DFT results

HSE06 run on PtGeSe (Pca21), Br on Se's site (remark: further charges may be stable) finished: transition level above valence band (+1/0) = 0.85 eV, transition level below conduction band (+1/0) = 0.00 eV